Calculations on tetragonal Ba₂ZrS₄ in I4/mmm with vdW-DF3-opt2 yield a density of 4.27 g/cm³ and an energy above competing phases of 1 meV/atom.
Calculations on tetragonal Al₂BiSb in I-42d with r²SCAN+rVV10 yield a density of 5.24 g/cm³, an energy above competing phases of 14 meV/atom and a cohesive energy of 3.31 eV/atom.
With r²SCAN, we obtain for Cu4Hf7S16 in R-3m a density of 6.03 g/cm³, an energy above competing phases of -1 meV/atom and a cohesive energy of 5.44 eV/atom.
With r²SCAN, we obtain for monoclinic Co₉Ge in P2₁/m a density of 9.13 g/cm³, an energy above competing phases of 74 meV/atom, a cohesive energy of 4.59 eV/atom and a states at Fermi level of 0.78 per eV per atom.